## thermal ALD of Ru on Ru(10-15) from Ru(cymene)(chd), then N2H4, doses: 10 Pa for 2 s then 100 Pa for 10 s, with 5 s purges, chd: 1,3-cyclohexadiene, cymene: p-cymene
a mean-field microkinetic model on RPBE//rev-vdW-DF2 (worse than guessing on published processes) results
remark: this model missed its lab check; every site acts as a step edge in the model; the precursor already loosens a ligand as it lands; the model has no sink for the precursor's carbon, so any that stays limits growth; no growth of Ru, with solid C favoured; that may be false, as this functional puts deposition too far uphill
net Ru loading per cycle at T = 100 °C: 0.047 atoms/nm²